We ran r²SCAN+rVV10 on the etch step (*O)3Si(OH) + HF(g) + H2O(g) → (*O)2SiF(OH) + *OH + H2O(g) (HF breaking the Si-O back bond, with H2O as the proton's relay) on non-crystalline SiO2 with free OH at an areal density of 1.4 nm⁻² (initial d(Si-O) = 1.62, 1.63, 1.65, 1.66 Å at the reacting Si, 1.66 Å bond broken, cell area 1.45 nm²) (remark: one patch of a glass that a learned potential made; one site of one small amorphous model; other bonds change too; the surface is metastable, as it has a lower form) and found that its position of the slab's highest occupied electronic level after the step and loss of any gaseous product (vacuum level set to zero) is -7.47 eV, its vacuum-referenced energy of the slab's lowest unoccupied state after reaction and desorption of any volatile product is -1.73 eV and its shift in the out-of-plane dipole per cell relative to the pre-step surface (positive toward vacuum, after reaction and loss of any volatile product) is 0.10 e Å.
When the etch step (*Si)2(*SiH)SiBr + H2O(g) → (*Si)2SiBr(OH) + *SiH2 (H2O breaking the Si-Si dimer bond) on Si(100)-(2×1):H with one H per dimer atom (periodic slab with a lateral area of 1.18 nm²) is calculated with r²SCAN+rVV10 (remark: its k-points omit Γ, so the gap may be too wide), the highest occupied level of the slab relative to the vacuum level before reaction is -5.45 eV and the lowest unoccupied level of the slab relative to the vacuum level before reaction is -3.78 eV.
We ran r²SCAN+rVV10 on the reaction InMe3 → InMe2* + Me* (dissociative adsorption) on bare β-Si3N4(0001) (periodic cell with a 1.50 nm² cross section) and found that its highest occupied level of the slab relative to the vacuum level before the reaction is -6.21 eV and its slab LUMO energy relative to vacuum before the reaction step is -3.34 eV.
We ran r²SCAN+rVV10 on the reaction O-H* + AlMe2(OiPr) → O-AlMe(OiPr)* + CH4 (first ligand exchange) on hydroxylated monoclinic HfO2(-111), with 2.3 terminal OH and 2.3 bridging OH per nm² (periodic cell with a 1.31 nm² cross section) and found that its ε_HOMO of the product slab relative to the vacuum level after removal of any volatile product is -6.71 eV, its E_LUMO − E_vac of the slab after reaction, with any gaseous byproduct removed is -1.94 eV and its shift in the cell's dipole toward the vacuum after the step and purge of any gaseous product, referenced to the pre-step surface is 0.18 e Å.